Simulation summary

| compound | symmetry | case | method | remark | result |
|---|---|---|---|---|---|
| reaction cyclo[CH(CH(CH3)2)CH2CH2CH(CH3)CH2CH2]* → cyclo[C(CH(CH3)2)CH2CH2CH(CH3)CH2CH2]* + H* on Ru(10-11) | - | - | optB88-vdW//rev-vdW-DF2 | the same calculation in rev-vdW-DF2 missed its lab check; a lower path, on which other bonds change too, may exist | transition-state energy relative to the adsorbed reactant 1.41 eV; Ea,app (from the gas-phase reactant) 0.02 eV |
| fluorinated alpha-Al₂O₃(0001), 10.2 F/nm² | - | ligand transfer F* + HCl → Cl* + HF, which hands Cl to a top Al atom (originally bonded to 2 O and 2 F), A = 1.37 nm² per surface cell | ωB97M-V//r2SCAN+rVV10 | not checked against measurements; the starting site has a lower form | adsorption energy E_ads prior to reaction, with negative values for exothermic adsorption -0.37 eV; overall reaction energy, separated reactants to separated products 0.17 eV; energy of the adsorbed product state with respect to the separated reactants -0.03 eV; ΔE_des of the gaseous product 0.20 eV |
| α-cristobalite SiO₂ cut along the (101) plane and hydroxylated to 4.9 Q³ Si–OH groups per nm² | - | etch step (*O)GeF3 + HCl(g) → *OH + GeClF3(g) (HCl breaking the last Ge-O back bond; once the site has reacted with 2 HF; Ge in place of the reacting Si atom; the site also has a dative bond to *OH), 1.63 nm² slab model | HSE06-D3(BJ)//r2SCAN+rVV10 | - | calculated thin-slab energy gap before the reaction step, taking surface states into account 6.71 eV; slab HOMO energy vs. vacuum before the reaction step -8.94 eV; E_LUMO − E_vac of the slab before reaction -2.24 eV; calculated HOMO–LUMO gap of the thin slab after the step (including surface states, any gaseous product removed) 7.46 eV; vacuum-referenced energy of the slab's highest occupied state after reaction and desorption of any volatile product -9.00 eV; E_LUMO of the reacted slab (E_vac = 0, any gas product removed) -1.54 eV |
| otherwise hydrogen-covered silicon (001)-(2×1) surface with a germanium top layer | - | reaction SnH2* → Sn* + H2(g) (elimination from an adsorbed fragment; the group's H leaves with one of its own H atoms) bridging neighbouring atoms of two dimers in one row (Ge and Ge), lateral cell area of 2.36 nm² | r2SCAN+rVV10 | not checked against measurements | activation energy Ea 1.55 eV; reverse barrier height with respect to the products in their adsorbed state 1.11 eV |
| bare Mo(110) versus amorphous Si3N4 with 4.3 NH2 and 4.3 NH per nm² | - | initial uptake of MoCl5 after the inhibitor diethyl disulfide (100 Pa; a layer with a one-molecule gap in each cell wherever it stays), precursor at 10 Pa | transition-state theory on rev-vdW-DF2//r2SCAN+rVV10 (no better than guessing on published processes) | this method missed its lab check on sticking probabilities; first steps on ideal surfaces, not a film's selectivity; one patch of a glass that a learned potential made; the limits are for a further step that takes 1 s or no time; the slab has a lower form; this approach missed its lab check on selectivity; uptake on Mo(110) is rough; uptake on Si3N4 may be too high | lower bound on the orders of magnitude by which uptake is faster on Mo(110) than on Si₃N₄ at 550 °C 0.4; upper end of the range of log10(rate on Mo(110) / rate on Si₃N₄) for uptake at 550 °C 1.4 |
| gas-phase dissociative ionization e⁻ + TaCl3(NEtMe) → TaCl2(NEtMe) + Cl⁺ + 2 e⁻ | - | - | PBE0-D3(BJ)//ωB97X-D3(BJ) | not checked against measurements; a ground state's spin is unsure | thermodynamic energy threshold E_thr at 0 K 17.69 eV |
| NiSi | Pnma, No. 62 | carbon displaced off-center from the nickel lattice site | RPBE | not checked against measurements | ΔEf relative to the most stable C site (Ni-rich limit set by E_f = 0 for a native defect) 1.08 eV; ΔEf relative to the most stable C site (Si-rich limit set by E_f = 0 for a native defect) 0.00 eV; formation energy relative to the most stable C site, at the midpoint of the chemical potential range 0.00 eV |
| Zr-substituted perovskite SrTiO₃ (3 Zr on Ti sites per 8 formula units) | - | 1 SQS cell, stress = 0 | PBEsol | not checked against measurements | total energy minus the combined energy of 0.625 SrTiO₃ and 0.375 SrZrO₃, each in the perovskite structure 72.2 meV per formula unit |
| bare W(100) | - | one impact of a neutral 25 eV He atom, incident along the normal, on a line that passes 1.46 Å from W at the top and 1.59 Å from W at the top, slab at 0 K | RPBE molecular dynamics | not checked against measurements; the slab relaxed to another structure in this functional; one trajectory, not a mean | number of the slab's bonds left broken (between the atoms that remain, after relaxing) 0.00 |
| Mo | Im3̄m, No. 229 | vacancy (VMo), at the lowest point of the migration energy curve | r2SCAN | the same calculation in PBEsol missed its lab check | triply degenerate eigenvalue of the elastic dipole tensor (> 0 for dilatation of the crystal) -9.4 eV |
| product-side complex along the gas-phase abstraction path from MoCl₅ + SiCl₃ to MoCl₄ + SiCl₄ | - | triplet spin state | r2SCAN-D4//ωB97X-D3(BJ) | not checked against measurements | H − H(separated reactants) at 298 K -244.3 kJ mol⁻¹ |
| the reaction CH2NH2* → CH2NH* + H* on N/Ti-terminated TiN(100) | - | - | harmonic transition-state theory on optB88-vdW//rev-vdW-DF2 | the same calculation in rev-vdW-DF2 missed its lab check on barriers | log₁₀ of the forward rate constant kf (s⁻¹) at 200 °C -0.1; log₁₀ of the forward rate constant kf (s⁻¹) at 300 °C 2.0; log₁₀ of the forward rate constant kf (s⁻¹) at 400 °C 3.5; log10 of the reverse rate constant in s⁻¹ at 300 °C, per site at unit coverages 6.1 |
| Rh(CH₂CHCH₂)(CO)(a) → Rh(CH₂CHCH₂)(a) + CO(a) on the rhodium (111) surface | - | - | harmonic transition-state theory on r2SCAN+rVV10//rev-vdW-DF2 | the same calculation in rev-vdW-DF2 missed its lab check on barriers; an earlier saddle may be higher; the slab's lower magnetic state isn't used | log₁₀ of the forward rate constant kf (s⁻¹) at 200 °C 10.5; log₁₀ of the forward rate constant kf (s⁻¹) at 300 °C 10.9; log₁₀ of the forward rate constant kf (s⁻¹) at 400 °C 11.1; log10 of the reverse rate constant in s⁻¹ at 300 °C, per site at unit coverages 11.6 |
| gaseous BHBr2 | - | name: dibromoborane | binary-encounter-Bethe (BEB) theory on Hartree-Fock orbitals with an ωB97M-V threshold | not checked against measurements | peak total electron-impact ionisation cross-section 9.78 Å²; electron energy at which the ionization cross section peaks 64 eV |
| pair of neutral K and Pd atoms in vacuum | - | lowest state found, repulsive part of V(R), classical collision of moving Pd with stationary K, lab-frame projectile energy | scalar-relativistic r2SCAN | not checked against measurements | nuclear contribution to the stopping cross section at 372 eV 569 eV Å²; nuclear contribution to the stopping cross section at 1117 eV 1060 eV Å²; nuclear contribution to the stopping cross section at 3722 eV 1940 eV Å²; nuclear contribution to the stopping cross section at 11166 eV 2880 eV Å² |
| Ru_4 on a bare (110)-oriented rutile TiO₂ substrate | - | adsorption only, no surface reaction | PBEsol | the same calculation in r2SCAN+rVV10 missed its lab check; depends on the slab's thickness | energy of the heaped or upright form less the flat-lying form -0.32 eV |
| reaction SnCl₃I(g) → SnCl₂I(g) + Cl(g) | - | - | CCSD(T)//ωB97X-D3(BJ) | not checked against measurements | bond dissociation energy D_0 3.52 eV |
| a-InGaZnO₄ (cooling rate 3 K/ps) | - | Zn atom (bonded to 4 O; 3.79 Å from the defect) at an O vacancy holding one H (charge -1; as H on metal; the missing O was bonded to 1 In and 2 Ga; nearest metals Ga at 1.6 Å, In at 1.6 Å, Ga at 2.2 Å, In at 3.1 Å and Ga at 3.6 Å) | HSE06 on r2SCAN geometries | such values missed their lab check; a learned potential made the glass; metals trap two of the electrons, and in HSE06 such forms are almost never as stable as charge +1 | C_Q(⁶⁷Zn) 24.5 MHz |
| O_i defect in amorphous In-Ga oxide, cation ratio In:Ga = 1:2 | - | site geometry at q = 0: peroxide, O(1)–Ga 1.90, 2.05 Å, O(2)–Ga 1.97, 2.01 Å, EF = EC, ½O₂ reference | HSE06 | a learned potential made the glass; not checked against measurements, and a related check on crystals missed; one site in one model; includes a lasting rearrangement of the glass | E_f (q = 0) 1.30 eV |
| gas-phase reaction Ge(NiPr2)4 → Ge(NHiPr)(NiPr2)3 + propene | - | - | ωB97M-V//PBE0-D3(BJ) | not checked against measurements | enthalpy change of the reaction at 298 K 17.1 kJ mol⁻¹; reaction Gibbs energy, ΔrG, at T = 298 K and p = 1 bar -51 kJ mol⁻¹; reaction Gibbs energy, ΔrG, at T = 500 K and p = 1 bar -96 kJ mol⁻¹; reaction Gibbs energy, ΔrG, at T = 700 K and p = 1 bar -140 kJ mol⁻¹ |
| amorphous Ga-Zn oxide (Ga:Zn = 1:1) | - | O atom (bonded to 2 Ga and 1 Zn; 3.05 Å from the defect) at an O vacancy (charge +2; the missing O was bonded to 1 Ga and 2 Zn; nearest metals Ga at 1.8 Å, Zn at 2.1 Å, Zn at 2.2 Å, Ga at 3.2 Å and Zn at 3.5 Å) | LAK on r2SCAN geometries | such values missed their lab check; a learned potential made the glass | ¹⁷O quadrupolar coupling constant C_Q 5.07 MHz |
| Hf₅CuPb₃ | P6₃/mcm, No. 193 | at the r2SCAN equilibrium geometry | r2SCAN + SOC + Boltzmann transport with a constant mean free path | not checked against measurements | transverse Lorentz-force magnetoresistance Δρ/ρ (mean over three axes, B × MFP = 100 T nm) 3.3 %; transverse Lorentz-force magnetoresistance Δρ/ρ (mean over three axes, B × MFP = 1000 T nm) 65 %; orbital Δρ∥/ρ0 averaged over three axes at Bℓ = 100 T·nm 1.6 %; orbital Δρ∥/ρ0 averaged over three axes at Bℓ = 1000 T·nm 23 % |
| loss of H⁻ from WH₃ on gas-phase electron attachment to leave neutral WH₂ | - | - | B2GP-PLYP-D3(BJ)//ωB97X-D3(BJ) | not checked against measurements | thermodynamic energy threshold E_thr at 0 K 2.35 eV |
| reaction Ir(CH2CHCHCH2)Cp(g) + 9 HCOOH(g) → Ir(s) + 18 CO(g) + 29/2 H2(g) | - | - | rev-vdW-DF2 | this method missed its lab check, putting depositions too far uphill | ZPE-uncorrected reaction energy (electronic energies only) 20.42 eV; ΔG at 200 °C with each gas at 1 bar 1.77 eV; ΔG at 300 °C with each gas at 1 bar -1.34 eV; ΔG at 400 °C with each gas at 1 bar -4.47 eV |
| a-GaZnO (Ga:Zn = 2:1) | - | Ga atom (bonded to 4 O; to 5 O without the defect; 2.34 Å from the defect) at an O vacancy holding two H (charge +2; as one H on metal and a hydroxyl; the missing O was bonded to 3 Ga; nearest metals Ga at 1.6 Å, Ga at 2.0 Å, Ga at 2.3 Å, Zn at 3.1 Å and Ga at 3.2 Å) | r2SCAN | such values missed their lab check; a learned potential made the glass | ⁷¹Ga quadrupolar coupling constant C_Q -19.3 MHz; ηQ 0.72 |
| gaseous ZrCl3(SMe)⁻ | - | doublet, anion of: trichloro(methanethiolato)zirconium | ωB97X-D3(BJ) | - | Hirshfeld charge on Zr 0.32 e; Hirshfeld net atomic charge on each chlorine -0.35 e; Hirshfeld charge on the methanethiolato ligand -0.30 e; Hirshfeld spin population ρ_spin(Zr) 0.80; Hirshfeld spin density on each chlorine atom 0.05; Hirshfeld spin population on the methanethiolato ligand 0.07 |
| polar orthorhombic (Pca21) HfO2 with N on 3.12% of the anion sites and compensating vacancies on 1.56% of the O sites | - | stress-free, Hf32O61N2 cell, single domain, axis 1 the long one and 3 along the polarization as counted from fluorite | r2SCAN+rVV10 | not checked against measurements | piezoelectric modulus e33 -1.09 C m⁻²; piezoelectric modulus e31 -1.33 C m⁻²; piezoelectric modulus e32 -1.28 C m⁻²; piezoelectric modulus e15 -0.17 C m⁻²; piezoelectric modulus e24 0.62 C m⁻² |
| hydroxylated wurtzite ZnO(0001), with 5.6 bridging OH per nm² | - | - | HSE06//r2SCAN+rVV10 | the slab has an unscreened polarization field; a thin slab's edges, which may be those of its other face | absolute VBM position (vacuum level = 0) -4.99 eV; conduction band minimum relative to the vacuum level -2.13 eV |
| gas-phase ion-pair formation e⁻ + AlMe2(vinyl) → AlMe(vinyl)⁺ + CH3⁻ + e⁻ | - | - | PBE0-D3(BJ)//ωB97X-D3(BJ) | not checked against measurements | thermodynamic energy threshold E_thr at 0 K 9.73 eV |
| aqueous [Au(S2O3)(H2O)]⁻ | - | linear, singlet, ligand bound by 1 S; ligand, in any protonation state: thiosulfate | ωB97M-V/SMD//B3LYP-D4 with no outer waters | - | Au IAO atomic charge 0.40 e; net charge on the S₂O₃ ligand from IAO population analysis -1.55 e; OH2 ligand group charge from intrinsic atomic orbital analysis 0.15 e; IAO charge on the most positive H 0.447 e |
| solid Ga2(C5H8N3)2(Me)4 (C5H8N3 has SMILES C1CN2CC[N-]C2=N1) | - | hypothetical molecular solid isotypic with the aluminum analogue, ordered approximant of a disordered crystal, P1̄, Z(primitive) = 2 | rev-vdW-DF2 | - | average Ga–N bond length 1.991 angstrom; average Ga–C bond length 1.990 angstrom; shortest intermolecular d(C···H) 2.51 angstrom; shortest intermolecular d(N···H) 2.58 angstrom; shortest intermolecular d(H···H) 2.16 angstrom; shortest intermolecular d(Ga···C) 4.14 angstrom |
| sinoite (Si₂N₂O) | - | Sn substituting for Si (SnSi), charge -1, spin 1/2, about C1 symmetry, nucleus: Si with 1 O at 1.62 Å and 3 N at 1.72 to 1.75 Å, 3.02 Å from the atom with the most spin | DD-PBE0 on HSE06 geometries | this charge is never the stable one; the isotropic part lacks core polarization | A_iso(²⁹Si) 12.5 MHz; ²⁹Si anisotropic hyperfine parameter b (with A∥ = a + 2b) -0.80 MHz |